| formula | space group | theory | result |
|---|---|---|---|
| I8 Li5 Mn1 | Cmmm | r2SCAN+U+rVV10 | main component V_zz of the EFG tensor at Mn -0.85 ×10²¹ V/m²; quadrupole asymmetry parameter for manganese 0.11; Mn quadrupolar coupling constant C_Q (absolute value) 6.75 MHz; maximum manganese nuclear quadrupole resonance (NQR) frequency 2.02 MHz |
| Al5 Ni3 Y2 | Cmc21 | r2SCAN meta-GGA | shortest Ni–Al bond length 2.43 Å; shortest Y–Ni bond length 2.70 Å |